Calculated properties

HfTiTe4 [P2/m], sheet, 1 layer
functional: rVV10
formation enthalpy: -0.57 eV/atom

Pb₂CdSSe₂ [I4mm]
functional: r2SCAN
formation enthalpy: -0.66 eV/atom